Simulation summary

Compound	Space group	Case	Functional	Atomic volume [Å3/atom]
K₂PdAs₂	Cmcm, no. 63	-	r2SCAN	29.3
La₁₂Pd₂Ag₅	Immm, no. 71	treated as non-magnetic	r2SCAN	30.9
CdFeO3	R-3	-	HSE06	10.5
Ti3Ni3BP2	P-62m	-	r2SCAN	11.7